Simulation summary

Compound  Space group  Case  Theory  Remark  Result
zircon (ZrSiO4)  -  H interstitial complexed with a substitutional La impurity at the Zr site, charge -1, spin 1/2, about C1 symmetry, nucleus: Si with 4 O at 1.59 to 1.68 Å, 3.94 Å from the atom with the most spin  DFT-HSE06  this charge is never the stable one  Voronoi atomic spin population ρ 0.001 electrons; s contribution to the site's PAW-sphere spin magnetisation 0.001 electrons; integrated p spin density inside the atomic PAW sphere 0.001 electrons
disilicon dinitride oxide (Si2N2O)  Cmc2_1, no. 36  substitutional Sc impurity at the Si site, charge +1, spin 1, about C1 symmetry, nucleus: Si with 1 O at 1.61 Å and 3 N at 1.70 to 1.73 Å, 3.36 Å from the atom with the most spin  PBEsol on HSE06 geometries  -  Voronoi atomic spin population ρ 0.000 electrons
zinc-blende SiGe  -  substitutional Co impurity at the Si site, an ordered alloy, charge -1, spin 1, about Cs symmetry, nucleus: Co with 4 Ge at 2.36 to 2.41 Å, part of the defect and with the most spin  r2SCAN on HSE06 geometries  -  Voronoi atomic spin population ρ 1.886 electrons
baddeleyite-type hafnium oxide  -  substitutional Ti impurity at the Hf site complexed with a substitutional Si impurity at the Hf site, charge +1, spin 1/2, about C1 symmetry, nucleus: Ti with 6 O at 1.81 to 2.28 Å, part of the defect, 3.16 Å from the atom with the most spin  PBEsol on HSE06 geometries  a lower, rearranged state exists  Voronoi atomic spin population ρ 0.001 electrons
alpha-alumina  R-3c, no. 167  substitutional Zr impurity at the Al site complexed with a substitutional C impurity at the Al site, charge +1, spin 1/2, about C3 symmetry, nucleus: Al with 6 O at 1.77 to 2.21 Å, 3.0 Å from the atom with the most spin, mean of 3 alike  DD-PBE0 on HSE06 geometries  this charge is never the stable one  Voronoi atomic spin population ρ 0.003 electrons
tetragonal rutile tin dioxide  -  substitutional Ga impurity at the Sn site complexed with a substitutional Al impurity at the Sn site, charge -1, spin 1/2, about Cs symmetry, nucleus: Sn with 6 O at 2.06 to 2.10 Å, 3.69 Å from the atom with the most spin  PBEsol on HSE06 geometries  -  Voronoi atomic spin population ρ -0.001 electrons
rutile titanium dioxide  -  substitutional Tc impurity at the Ti site, charge 0, spin 3/2, about D2h symmetry, nucleus: Ti with 6 O at 1.93 to 2.00 Å, 3.57 Å from the atom with the most spin, mean of 4 alike  r2SCAN on HSE06 geometries  -  Voronoi atomic spin population ρ 0.019 electrons
h-boron nitride  P6_3/mmc, no. 194  substitutional O impurity at the N site complexed with a substitutional O impurity at the N site, at the measured lattice, charge -1, spin 1/2, about C1 symmetry, nucleus: B with 1 O at 1.41 Å, 1 N at 1.58 Å and 1 B at 1.63 Å, with the most spin  r2SCAN on HSE06 geometries  -  Voronoi atomic spin population ρ 0.295 electrons
wurtzite GaN  P63mc  Fe on Ga's site next to Si on Ga's site, charge +1, spin 5/2, about C1 symmetry, nucleus: Ga with 4 N at 1.94 to 1.96 Å, 3.2 Å from the atom with the most spin  PBEsol on HSE06 geometries  -  Voronoi atomic spin population ρ 0.014 electrons
diamond-cubic germanium  Fd-3m, no. 227  monovacancy complexed with C on a lattice site, at the measured lattice, charge -3, spin 1/2, about Cs symmetry, nucleus: Ge with 4 Ge at 2.45 to 2.46 Å, 5.8 Å from the atom with the most spin, mean of 2 alike  PBEsol on HSE06 geometries  -  Voronoi atomic spin population ρ 0.014 electrons
4H-silicon carbide  -  native C interstitial complexed with a substitutional vanadium impurity at the Si site, 4H polytype, charge 0, spin 1/2, on the quasi-cubic site of Si, about Cs symmetry, nucleus: Si with 4 C at 1.84 to 1.90 Å, 3.13 Å from the atom with the most spin, mean of 2 alike  DD-PBE0 on HSE06 geometries  -  Voronoi atomic spin population ρ 0.003 electrons
diamond cubic Si  Fd-3m  Au on Si's site next to S on Si's site, charge +1, spin 1, about C3v symmetry, nucleus: Au with 3 Si at 2.40 Å and 1 S at 2.71 Å, part of the defect and with the most spin  r2SCAN on HSE06 geometries  the ground state is unsure  Voronoi atomic spin population ρ 0.359 electrons